| compound | symmetry | case | method | remark | result |
|---|---|---|---|---|---|
| the reaction Al(iPr-amd)Cl2* → AlCl2* + iPr-amd* on Al/Cu-terminated θ-CuAl2(101) | - | iPr-amd: N,N'-diisopropylacetamidinate | r2SCAN+rVV10//rev-vdW-DF2 | the same calculation in rev-vdW-DF2 missed its lab check | reaction barrier measured from the adsorbed reactant 1.06 eV; apparent activation barrier, referenced to the gas-phase reactant -0.30 eV |
| Co (cobalt) | P6₃/mmc | migration of the sulfur interstitial, ferromagnetic phase | PBEsol on rescaled RPBE geometries | not checked against measurements | migration energy for three-dimensional diffusion excluding zero-point energy 0.85 eV; energy barrier to diffusion in 3D with zero-point vibrational energy from RPBE 0.85 eV |
| SiClCH₂CHCH₂(a) → SiCH₂CHCH₂(a) + Cl(a) on CoSi₂(110)-Co/Si | - | - | rev-vdW-DF2 | this method missed its lab check; the surface itself rearranges | reaction barrier measured from the adsorbed reactant 0.70 eV |
| Al–N(CH₃)₂ bond cleavage in Al(N(CH₃)₂)Br₂* to AlBr₂* + N(CH₃)₂* on the Al-terminated (110) surface of D023-ZrAl₃ | - | - | harmonic transition-state theory on r2SCAN+rVV10//rev-vdW-DF2 | the same calculation in rev-vdW-DF2 missed its lab check on barriers | log₁₀ of the forward rate constant kf (s⁻¹) at 200 °C 4.4; log₁₀ of the forward rate constant kf (s⁻¹) at 300 °C 6.0; log₁₀ of the forward rate constant kf (s⁻¹) at 400 °C 7.2; log10 kb (s⁻¹ per site, unit coverages) at 300 °C 5.6; log10 of the probability of reaction per surface impingement from the gas at 300 °C 0.0 |
| Al₃O₃N in non-crystalline form | - | reaction Al-O + NH3 → Al-NH2 + H-O of one molecule with one Al-O bond, at one 1.98 Å bond picked for a low transition state, with the attacked Al bonded to 4 O and 1 N, and the leaving O to 3 Al at angles of 89° and 138° to the bond, at the transition state | r2SCAN+rVV10 | a learned potential made the glass; other bonds change too; the attacked bond doesn't fully break; a higher saddle may lie on the way | r(Al_attacked–O_leaving) 2.40 angstrom; Al–N distance (attacked atom to the molecule's N) 2.34 angstrom; interatomic distance between the reacting molecule's N and the migrating H 1.43 angstrom; d(O_leaving–H_transferred) 1.07 angstrom |
| amorphous In-Ga-Zn-O (In:Ga:Zn = 1:1:4) | - | 13 O atoms (those within 4 Å of the defect) at an O vacancy (charge 0; the missing O was bonded to 3 Zn; nearest metals Zn at 1.6 Å, Zn at 1.7 Å, Zn at 2.1 Å, Zn at 3.0 Å and Zn at 3.0 Å) | r2SCAN | not checked against measurements; a learned potential made the glass | average defect-induced change in the initial-state O 1s binding energy of the same atoms 0.07 eV |
| RuSi | Pm-3m | dissolved Cr, rich limits set by the pure elements or spontaneous vacancies, ignoring other compounds | RPBE on r2SCAN geometries | the same calculation in r2SCAN missed its lab check | activation energy for Si-vacancy-mediated diffusion at equilibrium under Ru-rich conditions, referenced to the most stable site 3.75 eV; equilibrium activation energy Q for diffusion via Si vacancies in the Si-rich limit, measured from its lowest-energy site 5.17 eV |
| Cu(100) without adsorbates | - | one impact of a neutral 25 eV Ar atom, perpendicular impact on a slab at 0 K, lateral offsets of 0.95 and 1.75 Å from two uppermost Cu atoms, depth positive below the highest host atom and negative above | r2SCAN molecular dynamics | one trajectory, not a mean | projectile depth in the 35.8 fs snapshot -0.66 angstrom; projectile depth in the 48.7 fs snapshot -0.47 angstrom; projectile depth in the 87.3 fs snapshot -1.41 angstrom; projectile depth in the 103.9 fs snapshot -2.05 angstrom; projectile depth in the 120.1 fs snapshot -2.69 angstrom; projectile depth in the 152.6 fs snapshot -3.96 angstrom |
| w-aluminum nitride | - | titanium-oxygen pair (Ti_Al–O_N), charge 0, spin 1, about Cs symmetry, nucleus: Al with 4 N at 1.84 to 1.91 Å, 3.15 Å from the atom with the most spin, mean of 2 alike | r2SCAN on HSE06 geometries | the isotropic part lacks core polarization | a_iso(²⁷Al) 7.66 MHz; ²⁷Al anisotropic hyperfine constant b (A∥ = a + 2b) 0.66 MHz |
| the gas-phase abstraction Rh(EtCp)(CO)2 + CH3 → Rh(cyclo[C(CH2CH2)CHCHCHCH])(CO)2 + CH4 | - | - | transition-state theory with Eckart tunneling on PBE0-D3(BJ)//ωB97X-D3(BJ) | not checked against measurements | log10 k at 100 °C (high-pressure limit, k in cm³ molecule⁻¹ s⁻¹) -18.3; log10 k at 200 °C (high-pressure limit, k in cm³ molecule⁻¹ s⁻¹) -17.5; log10 k at 300 °C (high-pressure limit, k in cm³ molecule⁻¹ s⁻¹) -16.8; log10 k at 400 °C (high-pressure limit, k in cm³ molecule⁻¹ s⁻¹) -16.3 |
| reaction Mo(CH2CHCH2)Cp(CO)2* + O* → MoCp(CO)2* + CH2CH(CH2)O* on Mo(111) | - | - | harmonic transition-state theory on optB88-vdW//rev-vdW-DF2 | the same calculation in rev-vdW-DF2 missed its lab check on barriers; a lower path, on which other bonds change too, may exist; the barrier may be far too high, as the path may not begin at the reactant's lowest pose; only an estimate, as no saddle converged | log10 of the forward rate constant in s⁻¹ at 200 °C, per site at unit coverages -0.8; log10 of the forward rate constant in s⁻¹ at 300 °C, per site at unit coverages 1.8; log10 of the forward rate constant in s⁻¹ at 400 °C, per site at unit coverages 3.6; log10 kb (s⁻¹ per site, unit coverages) at 300 °C 7.2 |
| cubic indium phosphide | F4̄3m | phosphorus self-interstitial, charge 0, Cs symmetry, atom: the defect's P, with 1 P and 3 In as neighbours | r2SCAN | - | highest single-atom vibrational wavenumber with all other atoms frozen 401 1/cm; Einstein-oscillator wavenumber ν̃_E for one atom vibrating along its second-stiffest axis in an otherwise rigid lattice 269 1/cm; ν̃_E (softest axis, all other atoms fixed) 123 1/cm |
| O interstitial near the interface between Al₂O₃ and Ga-terminated GaAs(001) | - | 8.1 Å into the GaAs from interface 2, the lower cation-terminated (001) face of GaAs against Al2O3, bonded to 1 As + 1 Ga at charge 0, bonded to 4 Ga at charge -2 | HSE06 | one site in one model; this method missed its lab check; includes rebonding | ΔQ = (Σ mi ΔR_i²)^½ between charge states 0 and -2 13.2 amu^½ Å |
| F-43m AlAs with [Se_As] = 1.4×10²¹ cm⁻³ (6.25% of As sites) | - | non-SOC calculation, ordered array of neutral impurities, host at its undoped r2SCAN lattice constants | r2SCAN | not checked against measurements | number of conduction-band electrons per donor 1 |
| MgO | Fm-3m | B on Mg's site next to Ti on Mg's site, charge +1, C1 symmetry | RPBE at r2SCAN's lattice | - | average B–O bond length over 3 bonds to the defect B 1.418 angstrom |
| Zn₂SiO₄ in non-crystalline form | - | reaction Si-O + H2 → Si-H + H-O of one molecule with one Si-O bond, for a representative 1.61 Å bond between the Si under attack (bound to 4 O) and the leaving-group O (bound to 1 Si and 2 Zn, at 118° and 148° to the bond) | PBE0-D3(BJ) on r2SCAN+rVV10 geometries | barely checked against measurements; a learned potential made the glass; other bonds change too; probably about 0.2 eV too low, to judge by coupled cluster on molecules; the search is unsure in glasses with a metal; reducing the cations instead may be far more favourable; the highest of 2 saddles; the attacked bond doesn't fully break; a higher saddle may lie on the way | energy of the activated complex relative to the free gas and the bare glass 1.83 eV; Ea (from the molecule's lowest state next to the bond) 1.93 eV |